First-principles data

| formula | symmetry | case | functional | remark | calculated energy band gap [eV] |
|---|---|---|---|---|---|
| rock-salt TiC | - | - | MS0 | - | 0.00 |
| TiMoAl2 | Imm2 | (010) slab, 6.3 Å thick film | HSE03 | - | 0.00 |
| Fe2Pd6Au | Fmmm | (001) surface, 11.7 Å film | DFT (r2SCAN) | - | 0.00 |
| BaScAs | P4/nmm | (101) slab, 7.9 Å thick film | hybrid DFT (HSE06) | - | 0.00 |
| CoCu2Al4 | Cm | (010) slab, 4.1 Å thick film | PBEsol+SOC | - | 0.00 |
| ordered In0.5Ga0.5S | P2_1/m | - | GW (G₀W₀@PBEsol) | - | 1.71 |
| VCrRuGa | F-43m | (110) slab, 8.4 Å thick film | SCAN+rVV10 | doubtful | 0.00 |
| CoPt4 | I4/m | (110) surface, 8.6 Å film | hybrid DFT (HSE06) | - | 0.00 |
| Ni3AgSn2Sb | Cm | (010) surface, 4.1 Å film | hybrid DFT (HSE06) | - | 0.00 |
| TiPtSe4 | C2/m | sheet, 2 layers | optB88-vdW | - | 0.44 |
| ZrRuIn | - | slab cut parallel to the (010) plane, film thickness ca. 12 Å, Miller indices {001} in the underlying tetragonal lattice, Cd substitution at the outermost In positions | hybrid DFT (HSE06) | - | 0.00 |
| PdAu6In2 | C2/m | - | TM | - | 0.00 |
| ordered K0.5Li0.5AgI2 | I222 | - | PBE0 | - | 3.34 |
| CaLaPdAu | F-43m | (110) surface, 7.6 Å film | DFT (r2SCAN) | - | 0.00 |
| Ti3Ir2NiInAl2 | Amm2 | - | TASK | - | 0.00 |
| CaPtP | P63/mmc | (11-20) surface, 4.0 Å film | DFT (r2SCAN) | - | 0.00 |